Simulation summary

| crystal | system | method | remark | reaction barrier measured from the adsorbed reactant [eV] |
|---|---|---|---|---|
| CHNH₂(a) → CNH₂(a) + H(a) on the Mo(111) facet | - | rev-vdW-DF2 | this method missed its lab check | 0.20 |
| the reaction Ru(C6H6)(chd)* → Ru(C6H6)* + chd* on Ru(0001) precovered with 10.1 H per nm² | 1.59 nm² cell, chd: 1,3-cyclohexadiene | RPBE//rev-vdW-DF2 | the search may have missed a lower arrangement of the layer; only an estimate, as no saddle converged; the reactant is unbound in this method, so this means little | 5.47 |